First-principles data

Formula; System; Functional; Te–Zn nearest-neighbour bond length for charge +1 [Å]; Te dopant offset from the lattice site at q = +1 [Å]
cubic zinc sulfide; Te-for-S substitution; DD-RSH-CAM; 2.58; 0.05